Calculations on a surface Rh atom (bonded to 9 Rh, and to Cl of the adsorbate; 0.2 Å above the adsorbate-free surface's top heavy atom; one of 3 alike) beside intact adsorbed InCl3 on uncovered (111) face of rhodium (areal coverage of 1.01 per square nanometer) with r2SCAN+rVV10 (remark: at best metastable, as a reacted form is lower) yield a shortest Rh–Rh bond of 2.67 Å, a Rh-Rh bond length (max) of 2.78 Å and a rhodium–chlorine bond distance to the adsorbate of 2.44 Å.